Computed values

Task: estimate the r2SCAN+SOC result for an Y atom occupying a K lattice site in potassium copper hydride KCuH3 [I4/mcm] (1 in 8).
Answer: substitution energy -2.27 eV

Task: estimate the r2SCAN result for a (001) slab of lithium titanium oxide LiTiO2 [I41/amd] (6.3 Å film).
Answer: surface energy 0.99 J/m2

Q: What does PBEsol give for cubic perovskite SrTiO3?
A: The lattice constant a is 3.896 Å, the density is 5.153 g/cm³, the mean distance to the nearest neighbour is 2.109 Å and the mean distance from Ti to its 6 nearest neighbours is 1.948 Å.
Experimentally, it has a = 3.905 Å (cubic perovskite, bulk) and a density of 5.12 g/cm³ (tausonite, cubic perovskite).

Q: What does PBE+D3(BJ) give for a neutral N vacancy (site 1 of 8) in ordered Si0.5Ge2.5N4 [Pm] (28-atom cell, from the pure elements) (remark: doubtful: it includes the strain energy of another functional's geometry)?
A: The defect formation energy is 3.50 eV.